First-principles data

compound & space group & functional & effective mass of electrons [m0] \\
\hline
CsYMnTe₃ & Cmcm, no. 63 & r2SCAN+rVV10 & 1.80 \\
CuMg₉O₁₀ & C2/m, no. 12 & r2SCAN & 25.00 \\
orthorhombic silicon diphosphide & Pbam, no. 55 & r2SCAN+rVV10 & 0.35 \\
Cs₄KBr₅ & I4/mmm, no. 139 & r2SCAN+rVV10 & 0.39 \\
C₁₆H₄₀Br₆Mg₄O₅ & I-4, no. 82 & r2SCAN+rVV10 & 0.90 \\
La₃Sc₅O₁₂ & Ia-3d, no. 230 & r2SCAN & 0.96 \\
RbLaO₂ & R-3m, no. 166 & r2SCAN & 0.70 \\
brownmillerite dicalcium aluminate & - & r2SCAN & 0.50 \\
RbMnScSe₃ & Cmcm, no. 63 & r2SCAN+rVV10 & 1.60 \\
K₂Y₄Cu₄Se₉ & C2/m, no. 12 & r2SCAN & 0.67 \\
Li2PbNpBr8 & P-1 & r2SCAN+rVV10 & 19.00 \\
CaBr₂·4H₂O & P-1, no. 2 & r2SCAN+rVV10 & 0.39 \\